{"formula": "ScTe", "sg": "P63/mmc, hexagonal", "xc": "DFT (PBE)", "near-Fermi-level density of states (DOS, window half-width ≈ 0.2 eV) [states/eV per atom]": 0.583}
{"formula": "TiGeSi2O8", "sg": "P3m1, trigonal", "case": "P = 10 GPa", "xc": "DFT (PBEsol)", "computed band-gap energy [eV]": 4.71}
{"formula": "ZrSnSe4", "sg": "P2/m, monoclinic", "case": "(100) plane strained biaxially by +3%, remaining dimensions unchanged", "xc": "r2SCAN meta-GGA", "computed band-gap energy [eV]": 0.00}
{"formula": "Ba3HfSn2O9", "sg": "P4/mmm", "xc": "SevenNet-0+D3(BJ) (machine-learned potential)", "remark": "without LO-TO splitting", "ω_max(Γ) [cm^-1]": 698}
{"formula": "VTaC2", "sg": "P-6, hexagonal", "xc": "MACE-MPA-0 (machine-learned potential)", "lowest optical phonon frequency at Γ (imaginary shown as negative) [cm^-1]": 18.41}
{"formula": "Pd2PtCo3O6", "sg": "C2/m, monoclinic", "case": "P = 10 GPa", "xc": "PW91", "V/N [Å3/atom]": 10.1}
{"formula": "TaRuCo2", "sg": "P4/mmm, tetragonal", "case": "[001], [110] shear strain component = +3%", "xc": "PET-OMat-S (machine-learned potential)", "total energy per atom referenced to zero strain [meV per atom]": 5.795, "τ [GPa]": 4.732}
{"formula": "LiI", "sg": "Fm-3m", "xc": "HSE06@PBE", "computed min. direct gap [eV]": 5.239, "experimental value": "band gap = 6.1 eV (rock salt, mostly low-temperature values)"}
{"formula": "kesterite Cu2ZnSnS4", "case": "(001) plane strained biaxially by +1.6%, remaining dimensions unchanged", "xc": "DFT (PBEsol)", "total energy per atom referenced to zero strain [meV per atom]": 4.716, "mean biaxial stress (tension positive) [GPa]": 2.542}
{"formula": "ZnIn2P2I2", "sg": "R3m, rhombohedral", "xc": "r2SCAN meta-GGA", "near-Fermi-level density of states (DOS, window half-width ≈ 0.4 eV) [states/eV per atom]": 0.313}
{"formula": "cubic CdSe", "sg": "F-43m, cubic", "case": "ε_biax = +2% in the (001) plane", "xc": "DFT (PBEsol)", "hole conductivity effective mass (directional harmonic mean) [m0]": 0.101, "total energy per atom referenced to zero strain [meV per atom]": 2.824, "mean biaxial stress (tension positive) [GPa]": 0.841, "experimental value": "unstrained CdSe (P63mc): hole mass = 0.6 m_e (density-of-states)"}
{"formula": "ordered Ge0.1875Si0.8125", "sg": "Pm, monoclinic", "case": "ε_biax = +1.5% in the (001) plane", "xc": "DFT (PBE)", "largest Ge–ligand distance in the first coordination shell [Å]": 2.449, "(001) out-of-plane strain [%]": -0.565}